Compound, Case, Method, Remark, Cartesian harmonic force constant k coupling the two atoms along their bond [eV/Å²], Fraction of the band's vibrational character from the assigned motion [%]
a-InGaZnO4 with 6.9 surface OH sites per nm², "band of the Ga-O stretch of O bonded to Al, Ga and In (mixed with the Al-O stretch of O bonded to Al, Ga and In; skeletal bend at In bonded to five O; one mode per cell) at the reacting site before the step O-H* + O-AlMe2* → (O)2AlMe* + CH4 (earlier: AlMe3 monomer binds at O-H and loses Me as CH4), 1.2 nm² surface cell", r²SCAN+rVV10, "one small patch, and a learned potential made the glass; noisy force constants", 15.9, 35